Calculated properties

Na2LiSbS4 in P-42m by optB86b-vdW (remark: without LO-TO splitting) → maximum zone-center phonon frequency (no LO-TO splitting) 412 cm⁻¹
monoclinic Al1 Lu1 Nb2 O8 in Cm by r²SCAN (remark: without LO-TO splitting) → maximum zone-center phonon frequency (no LO-TO splitting) 911 cm⁻¹
hexagonal Ge1 O1 in P63mc by r2SCAN+rVV10 → wavenumber of the lowest-lying optical phonon at the Brillouin zone centre (negative if imaginary) 35.99 cm⁻¹
tetragonal Cu1 Ta1 Ti2 in P4/mmm by PET-OMat-S (machine-learned potential) (remark: doubtful: the cell is unstable against strain in DFT) → c11 128.0 GPa, c12 154.5 GPa, c13 117.0 GPa, c33 130.5 GPa, c44 69.32 GPa
Nb5WC3 in P3m1 by r2SCAN+SOC (remark: doubtful) → mean density of states in a window of roughly ±0.2 eV centred on EF 0.363 states/eV per atom
tetragonal Ag2 Ca1 Si1 Te4 in I-42m by r²SCAN → E_f -0.5 eV/atom
monoclinic Al1 B2 N3 in Cm, at 7.5 GPa by r2SCAN+rVV10 → cell volume per atom 8 Å³/atom
tetragonal Ca1 Pt1 Sn1 in P4/nmm by HSE → E_f -0.8 eV/atom